crystal; symmetry; case; functional; remark; result
NbTeI₃; P2/c; 2D sheet, 2 monolayers; DFT (LDA); -; electron affinity 4.71 eV
NiSiP₂; P3m1; Ga dopant on a Si site, 1 in every 9 substituted; DFT (PBEsol); -; density of states within about 0.4 eV of the Fermi level 0.363 states/eV per atom
MgTi₂Pt₂(100) surface; P4/mbm; film thickness 3.8 Å; hybrid DFT (HSE06); doubtful: it includes the strain energy of another functional's geometry; surface energy 1.95 J/m²
Fe13Co3; P4/mmm; -; PET-OMat-S (machine-learned potential); -; formation energy -0.03 eV per atom